rock-salt MgO, B_Mg-Ti_Mg complex, charge +3, atom: Ti with 6 O at 1.92 to 2.08 Å, part of the defect
functional: DFT-r2SCAN
ground-state q_Bader(Ti): 2.27 e

2H-MoS2, F_S-Ti_Mo complex, 2H polytype, at the measured lattice, charge -1, atom: Ti with 1 F at 2.17 Å and 5 S at 2.39 to 2.40 Å, part of the defect
functional: DFT-r2SCAN
ground-state q_Bader(Ti): 1.65 e

Mo(110), with half a layer of O in threefold hollows (2×1), Ti atom (bonded to 4 N, and to 2 O of the surface) of intact adsorbed Ti(NMe2)4, coverage 0.89 per nm²
functional: r²SCAN on r²SCAN+rVV10 geometries
remark: at best metastable, as a reacted form is lower
Bader atomic charge q(Ti) in the electronic ground state: 2.10 e
final-state Bader charge of Ti, including the core-hole charge: 1.75 e
extra electrons in the adsorbate's Bader volumes with the core hole relative to the ground state (overestimate of charge transfer): 1.03

hydroxylated anatase TiO2(001), with 4.7 terminal OH per nm², surface Ti atom (bonded to 6 O; 1.4 Å below the adsorbate-free surface's top heavy atom) beside intact adsorbed HfI4, coverage 0.78 per nm²
functional: r²SCAN on r²SCAN+rVV10 geometries
remark: the real surface's full reconstruction is left out
Bader atomic charge q(Ti) in the electronic ground state: 2.31 e

orthorhombic Mo2C [Pbcn, No. 60], diffusion of interstitial titanium, a < c < b
functional: DFT-r2SCAN
titanium Bader net charge in the minimum-energy state: 1.14 e
magnetic moment of the titanium atom in the minimum-energy configuration: 0 μ_B
defect relaxation volume in the ground state: 14.1 Å3
shortest Ti-C distance in the lowest-energy state: 2.26 Å
shortest Ti-Mo distance in the lowest-energy state: 2.33 Å

bare (100) face of TiN, surface Ti atom (bonded to 5 N, and to Cl of the adsorbate; 0.1 Å below the adsorbate-free surface's top heavy atom; one of 3 alike) beside reacted SiMeCl3 (split into CH3Cl2Si (on Ti) and Cl (on Ti)), surface coverage 0.86 nm⁻²
functional: r²SCAN on r²SCAN+rVV10 geometries
remark: other products may be lower
Bader atomic charge q(Ti) in the electronic ground state: 1.87 e
final-state Bader charge of Ti, including the core-hole charge: 1.49 e
full span of initial-state Ti 2p3/2 XPS shifts within the set of like atoms (highest − lowest): 0.30 eV